First-principles data

formula & system & functional & remark & result \\
\hline
Ti(N(CH$_{3}$)$_{2}$)4(ad) → Ti(N(CH$_{3}$)$_{2}$)3(ad) + N(CH$_{3}$)$_{2}$(ad) on Al$_{3}$Ti(110) (Al-terminated) & - & harmonic transition-state theory on optB88-vdW//rev-vdW-DF2 & the same calculation in rev-vdW-DF2 missed its lab check on barriers; the barrier may be too low, as DFT didn't follow the whole path & log10 of the forward rate coefficient in s⁻¹ at 200 °C 8.9; log10 of the forward rate coefficient in s⁻¹ at 300 °C 9.7; log10 of the forward rate coefficient in s⁻¹ at 400 °C 10.3; 300 °C reverse rate constant per site at unit coverages, log10(k/s⁻¹) -2.2; log10 of the reactive sticking coefficient at 300 °C -0.2 \\
decomposition of surface-bound NH$_{2}$NH to surface-bound NHNH and hydrogen adatom on Ru(10-15) & - & harmonic transition-state theory on RPBE//rev-vdW-DF2 & - & log10 of the forward rate coefficient in s⁻¹ at 200 °C 4.5; log10 of the forward rate coefficient in s⁻¹ at 300 °C 6.0; log10 of the forward rate coefficient in s⁻¹ at 400 °C 7.1; 300 °C reverse rate constant per site at unit coverages, log10(k/s⁻¹) 2.0 \\
the reaction cyclo[C(CH3)(SiH3)CHCHCHCH]* → cyclo[C(CH3)(SiH2)CHCHCHCH]* + H* on Si-terminated PtSi(011) (axes b < a < c) & - & harmonic transition-state theory on optB88-vdW//rev-vdW-DF2 & the same calculation in rev-vdW-DF2 missed its lab check on barriers; the barrier may be too low, as DFT didn't follow the whole path & log10 of the forward rate coefficient in s⁻¹ at 200 °C 8.4; log10 of the forward rate coefficient in s⁻¹ at 300 °C 9.0; log10 of the forward rate coefficient in s⁻¹ at 400 °C 9.4; 300 °C reverse rate constant per site at unit coverages, log10(k/s⁻¹) -0.5; log10 of the reactive sticking coefficient at 300 °C 0.0 \\
CH$_{3}$CH(CH$_{3}$)OH* → CH$_{3}$CH(CH$_{2}$)OH* + H* on Ir(111) precovered with 11.6 F/nm² & cell cross-section 1.03 nm^2 & harmonic transition-state theory on rev-vdW-DF2 & this method missed its lab check on clean surfaces' barriers; may be too fast, as any rise to the separated fragments isn't counted & log10 of the forward rate coefficient in s⁻¹ at 200 °C 8.6; log10 of the forward rate coefficient in s⁻¹ at 300 °C 9.3; log10 of the forward rate coefficient in s⁻¹ at 400 °C 9.8 \\